Simulation summary

Task: estimate the DFT-r2SCAN result for the N_{O}–Si_{La} complex in A-type lanthanum sesquioxide (charge +2, on the O site with 4 La at 2.37 to 2.45 Å, atom: O with 1 N at 1.54 Å and 5 La at 2.62 to 2.94 Å, 1.5 Å from the defect).
Answer: ground-state q_Bader(O) -0.96 e and Bader charge difference Δq of O (defective minus pristine crystal) 0.48 e